Within r2SCAN, Li2MnSnS4 (Pc) is found to have an electron effective mass for density of states calculations of 2.1 m_e, an effective density of states in the conduction band at 300 K of 7.5e+19 per cm³, an energy separation to the next conduction band of the same spin of 0.07 eV, a valence-band hole effective mass of 4.9 m_e, a density-of-states mass md* for holes of 3.5 m_e and a valence band effective density of states Nv at 300 K of 1.7e+20 per cm³.

Within r2SCAN+rVV10, FrK2Br3 (P-3m1) is found to have an electron effective mass for density of states calculations of 0.39 m_e, an effective density of states in the conduction band at 300 K of 6.1e+18 per cm³, an energy distance from the lowest conduction band to the next of 1.35 eV, a valence-band hole effective mass of 3.6 m_e, a density-of-states mass md* for holes of 3.6 m_e and a valence band effective density of states Nv at 300 K of 1.7e+20 per cm³.

TlSc2PuO8 (Cmmm) was studied in r2SCAN, where its electron effective mass for density of states calculations equals 9.6 m_e, its effective density of states in the conduction band at 300 K equals 7.4e+20 per cm³, its energy separation to the next conduction band of the same spin equals 0.06 eV, its valence-band hole effective mass equals 1.3 m_e, its density-of-states mass md* for holes equals 1.4 m_e and its valence band effective density of states Nv at 300 K equals 4e+19 per cm³.

Within r2SCAN, Bi3O4Cl (C2/c) is found to have an electron effective mass for density of states calculations of 0.38 m_e, an effective density of states in the conduction band at 300 K of 5.8e+18 per cm³, an energy distance from the lowest conduction band to the next of 0.57 eV, a valence-band hole effective mass of 4.8 m_e, a density-of-states mass md* for holes of 5.9 m_e and a valence band effective density of states Nv at 300 K of 3.6e+20 per cm³.

CaScS2F (P4/nmm) was studied in r2SCAN, where its electron effective mass for density of states calculations equals 0.98 m_e, its effective density of states in the conduction band at 300 K equals 2.4e+19 per cm³, its energy distance from the lowest conduction band to the next equals 0.52 eV, its valence-band hole effective mass equals 1.4 m_e, its density-of-states mass md* for holes equals 9.3 m_e and its valence band effective density of states Nv at 300 K equals 7.2e+20 per cm³.

Within r2SCAN, Li2CdZnF6 (R3) is found to have an electron effective mass for density of states calculations of 0.55 m_e, an effective density of states in the conduction band at 300 K of 1e+19 per cm³, an energy distance from the lowest conduction band to the next of 4.24 eV, a valence-band hole effective mass of 5.1 m_e, a density-of-states mass md* for holes of 14 m_e and a valence band effective density of states Nv at 300 K of 1.3e+21 per cm³.

Within r2SCAN, CuHg2AlS4 (I-4) is found to have an electron effective mass for density of states calculations of 0.12 m_e, an effective density of states in the conduction band at 300 K of 9.9e+17 per cm³, an energy distance from the lowest conduction band to the next of 1.67 eV, a valence-band hole effective mass of 1.2 m_e, a density-of-states mass md* for holes of 2.3 m_e and a valence band effective density of states Nv at 300 K of 8.6e+19 per cm³.

Within r2SCAN+U, ZnNiVO4 (C222_1) is found to have an electron effective mass for density of states calculations of 20 m_e, an effective density of states in the conduction band at 300 K of 2.3e+21 per cm³, an energy separation to the next conduction band of the same spin of 0.00 eV, a valence-band hole effective mass of 12 m_e, a density-of-states mass md* for holes of 9.7 m_e and a valence band effective density of states Nv at 300 K of 7.6e+20 per cm³.

Within r2SCAN+U, Sr6AlMo3O14 (C2) is found to have an electron effective mass for density of states calculations of 6.0 m_e, an effective density of states in the conduction band at 300 K of 3.7e+20 per cm³, an energy separation to the next conduction band of the same spin of 0.03 eV, a valence-band hole effective mass of 4.3 m_e, a density-of-states mass md* for holes of 5.5 m_e and a valence band effective density of states Nv at 300 K of 3.2e+20 per cm³.

Within r2SCAN+rVV10, alpha-selenium dioxide is found to have an electron effective mass for density of states calculations of 1.5 m_e, an effective density of states in the conduction band at 300 K of 4.5e+19 per cm³, an energy distance from the lowest conduction band to the next of 0.00 eV, a valence-band hole effective mass of 1.7 m_e, a density-of-states mass md* for holes of 2.7 m_e and a valence band effective density of states Nv at 300 K of 1.1e+20 per cm³.

Within r2SCAN+U, LaCeBr6 (P-6) is found to have an electron effective mass for density of states calculations of 18 m_e, an effective density of states in the conduction band at 300 K of 2e+21 per cm³, an energy separation to the next conduction band of the same spin of 0.00 eV, an exchange splitting between the conduction band minima of the two spin channels of 0.89 eV, a valence-band hole effective mass of 33 m_e and a density-of-states mass md* for holes of 13 m_e.

Within r2SCAN+rVV10, Fr2RbYBr6 (Fm-3m) is found to have an electron effective mass for density of states calculations of 0.36 m_e, an effective density of states in the conduction band at 300 K of 5.5e+18 per cm³, an energy distance from the lowest conduction band to the next of 0.13 eV, a valence-band hole effective mass of 2.7 m_e, a density-of-states mass md* for holes of 9.4 m_e and a valence band effective density of states Nv at 300 K of 7.2e+20 per cm³.

BaPdO2 (Cmcm) was studied in r2SCAN, where its electron effective mass for density of states calculations equals 5.2 m_e, its effective density of states in the conduction band at 300 K equals 3e+20 per cm³, its energy distance from the lowest conduction band to the next equals 0.00 eV, its valence-band hole effective mass equals 2.9 m_e, its density-of-states mass md* for holes equals 6.2 m_e and its valence band effective density of states Nv at 300 K equals 3.8e+20 per cm³.

RbBrCl (I4/mmm) was studied in r2SCAN+rVV10, where its electron effective mass for density of states calculations equals 2.3 m_e, its effective density of states in the conduction band at 300 K equals 8.7e+19 per cm³, its energy distance from the lowest conduction band to the next equals 2.35 eV, its valence-band hole effective mass equals 2.4 m_e, its density-of-states mass md* for holes equals 11 m_e and its valence band effective density of states Nv at 300 K equals 8.9e+20 per cm³.

Within r2SCAN, BaSrCd2F8 (I-4) is found to have an electron effective mass for density of states calculations of 0.55 m_e, an effective density of states in the conduction band at 300 K of 1e+19 per cm³, an energy distance from the lowest conduction band to the next of 3.16 eV, a valence-band hole effective mass of 11 m_e, a density-of-states mass md* for holes of 12 m_e and a valence band effective density of states Nv at 300 K of 1e+21 per cm³.

Within r2SCAN+rVV10, Ta3SeI4Br3 (P3m1) is found to have an electron effective mass for density of states calculations of 6.3 m_e, an effective density of states in the conduction band at 300 K of 4e+20 per cm³, an energy distance from the lowest conduction band to the next of 0.96 eV, a valence-band hole effective mass of 6.8 m_e, a density-of-states mass md* for holes of 14 m_e and a valence band effective density of states Nv at 300 K of 1.3e+21 per cm³.